DFT results

formula  symmetry  theory  mean Bader charge (Mo) [e]  mean Bader charge (O) [e]  mean Bader charge (H) [e]  mean Bader charge (Cl) [e]
MoO$_{2}$Cl$_{2}$·H$_{2}$O  No. 31  r²SCAN+rVV10  2.64  -0.97  0.63  -0.50